Calculated properties

* gallium nitride GaN, lithium-arsenic pair (Li_Ga–As_N), defect charge -1, electron spin 1/2, point symmetry close to C_3v: PBEsol on HSE06 geometries net spin on all the As atoms 0.39 electrons, net spin on all the Ga atoms 0.11 electrons, net spin on all the Li atoms 0.04 electrons, net spin on all the N atoms 0.46 electrons
* gallium arsenide GaAs, platinum-on-gallium substitution (Pt_Ga), 0 charge state, S = 3/2, nearly tetrahedral (Td) symmetry: r2SCAN on HSE06 geometries (remark: the ground state is unsure) net spin on all the As atoms 1.60 electrons, net spin on all the Ga atoms 0.47 electrons, net spin on all the Pt atoms 0.94 electrons